crystal, space group, theory, result
RuIrCo, Imm2, MACE-MPA-0 (machine-learned potential), lowest ω_opt(Γ) (< 0 if imaginary) 134.5 cm-1
Ba3NAs, Pm-3m, PET-MAD-S 1.6+D3(BJ) (machine-learned potential), volume per atom 30.6 Å^3/atom